First-principles data

* AgP2VS6 (P2/c), sheet, 1 layer: PBEsol+DMFT (remark: not the ground state) largest lasting moment of a d shell in the paramagnet 2.005 μB, largest instantaneous moment of a d shell 2.462 μB
* La$_4$RuCu$_3$ (Pmm2), $\mathrm{Zn_{Cu}}$ (next to 7 La and 2 Ru), substitution level 1/12: r2SCAN substitution energy -0.34 eV